Calculated properties

compound; symmetry; system; functional; quadrupole coupling eQVzz/h of ⁹¹Zr [MHz]; net spin on the atom (in its Voronoi cell) [electrons]
monoclinic ZrO2; P2_1/c, no. 14; La_Zr–Vac_O center, charge +2, spin 1/2, on the O site with 3 Zr at a mean 2.09 Å, about C1 symmetry, nucleus: Zr with 7 O at 2.04 to 2.25 Å, 2.21 Å from the atom with the most spin; DD-PBE0 on HSE06 geometries; 26.5; -0.012